NiRu3Al4 in Pmmm | DFT-r2SCAN | free-carrier plasma frequency 5.4 eV | square root of the mean-square Fermi velocity 0.53 ×10⁶ m/s | Fermi-level density of states g(E_F) summed over spin 0.51 per eV per atom | electron-phonon interaction constant λ_el-ph 0.24 | electron-phonon coupling parameter for transport 0.25 | median phonon energy weighted by α_tr²F(ω)/ω 21 meV
monoclinic Zn2SnTa2O8 in C2/c, No. 15 | DFT-r2SCAN (remark: has imaginary modes) | largest imaginary phonon frequency -51 cm-1 | maximum phonon frequency 799 cm-1 | highest longitudinal-optic mode frequency at the Brillouin zone centre 799 cm-1